a free-standing (100) film of 6 cation layers cut from non-polar orthorhombic (Pbcn) Hf0.5Zr0.5O2, indexed on a 4.9 × 5.7 × 5.2 Å cell, Hf and Zr in alternate planes, with 1 × (O replaced by NH) on each face per 30 Å² cell by r2SCAN+rVV10 (remark: not checked against measurements; it may have no barrier to the lower form; only metastable) => ⟨d_M–OH⟩ for 1-coordinate surface OH 1.98 Å, ⟨q_Bader⟩ of μ_1-OH at the surface -0.67 e